DFT results

Calculations on the reaction [C5H4N]* + Hf(NMe2)4 → NMe2* + [C5H4N]Hf(NMe2)3* (Hf(NMe2)4 = tetrakis(dimethylamido)hafnium) at a full inhibitor layer of pyridine (bound by pyridine → C5H4N* + ½ H2; 4.7 per nm²), less one molecule per cell, on clean copper (111) surface (1.48 nm² cell, gas at 10 Pa) with transition-state theory on rev-vdW-DF2//r²SCAN+rVV10 (remark: not checked against measurements; from a constrained structure, not a true saddle; with estimated vibrations) yield a log10 of the rate constant of the reaction from the adsorbed state in s⁻¹ (250 °C) of -9.5.
With rev-vdW-DF2, we obtain for an adlayer of Me-amd on Al/Ni-terminated NiAl(110) (1.64 nm² cell, Me-amd: N,N'-dimethylacetamidinate) (remark: a forced packing, past saturation) a work function (4.3 per nm²) of 2.26 eV and a mean Bader charge per adsorbate (4.3 per nm²) of -0.87 e.